{"formula": "(100)-oriented Si₀.₅Ge₀.₅ with a 2×1 surface whose dimer atoms each carry one H", "case": "etch step (*Si)2GeH2 → the surface without it + GeH2(g) (GeH2 leaving; once the site has reacted with 1 H2), at the Ge that starts bonded to H at 1.53, H at 1.54, Si at 2.39 and Si at 2.40 Å, whose 2.40 Å bond breaks, whose 2.39 Å bond breaks, 1.22 nm² cell", "xc": "r2SCAN+rVV10", "remark": "one random arrangement of the alloy", "change in supercell dipole along the outward surface normal, from the pre-reaction surface to the post-reaction surface free of gaseous products [e Å]": -0.04}
{"formula": "2×1-reconstructed Si(001) with all other surface sites terminated by Cl", "case": "reaction B(CH3)3(g) → B(CH3)2* + CH3* (dissociative adsorption) at the two atoms of one dimer (bare Si and bare Si), 2.36 nm² cell", "xc": "r2SCAN+rVV10", "outward dipole change Δμ per cell (TS − initial surface) [e Å]": 0.34, "q_Hirshfeld(reacting B) at the TS [e]": 0.14, "q_Hirshfeld(reacting C) at the TS [e]": -0.17, "Δμ⊥ of the cell (outward), products adsorbed relative to the surface before the step [e Å]": 0.35}
{"formula": "AlN(10-10), with one NH2 on each top Al and one H on each top N", "case": "etch step *Al + *NH2 + HI(g) → *Al-I + NH3(g) (HI turning NH2 into NH3), 0.93 nm² cell", "xc": "r2SCAN+rVV10", "change in supercell dipole along the outward surface normal, from the pre-reaction surface to the post-reaction surface free of gaseous products [e Å]": -0.31}
{"formula": "H-covered Ge(111) with one adatom bound to each topmost Ge", "case": "etch step (*Ge)GeF3 + H2O(g) → *GeH + GeF3(OH)(g) (H2O breaking the last Ge-Ge back bond; once the site has reacted with 2 HF), 1.25 nm² cell", "xc": "r2SCAN+rVV10", "remark": "may include the relief of strain in an etched pit", "change in supercell dipole along the outward surface normal, from the pre-reaction surface to the post-reaction surface free of gaseous products [e Å]": 0.51}
{"formula": "α-cristobalite SiO₂(101) surface with 4.9 single silanols/nm²", "case": "etch step (*O)SiCl3 + HF(g) → *OH + SiCl3F(g) (HF breaking the last Si-O back bond; once the site has reacted with 2 HCl), 1.63 nm² cell", "xc": "r2SCAN+rVV10", "change in supercell dipole along the outward surface normal, from the pre-reaction surface to the post-reaction surface free of gaseous products [e Å]": -0.05}
{"formula": "GaN(10-10), with one F on each top Ga and one H on each top N", "case": "etch step *Ga + *NH2 + HF(g) → *Ga-F + NH3(g) (HF turning NH2 into NH3; once the site has reacted with 1 HF), 0.99 nm² cell", "xc": "r2SCAN+rVV10", "remark": "the saddle covers only a later part of the step", "dipole change Δμ per cell along the outward surface normal (TS minus starting surface) [e Å]": 0.03}
{"formula": "hydroxylated α-phase Al₂O₃(0001) at 5.1 terminal plus 5.1 bridging OH per nm²", "case": "reaction O-H* + Si2Cl6 → O-Si(SiCl3)Cl2* + HCl (first ligand exchange; SiCl3 = trichlorosilyl), 1.37 nm² cell", "xc": "r2SCAN+rVV10", "Δμ⊥ per cell after the step vs. the surface before it (positive outward, any gas product removed) [e Å]": -0.25}
{"formula": "(001) surface of monoclinic HfO₂, hydroxylated with 7.6 bridging OH per nm²", "case": "reaction O-H* + O-SiH2(NEt2)* → (O)2SiH2* + HNEt2 (later ligand exchange; following O-H* + SiH2(NEt2)2 → O-SiH2(NEt2)* + HNEt2; the grafted Si is bonded to one O of the surface), 1.06 nm² cell", "xc": "r2SCAN+rVV10", "Δμ⊥ per cell after the step vs. the surface before it (positive outward, any gas product removed) [e Å]": -0.28}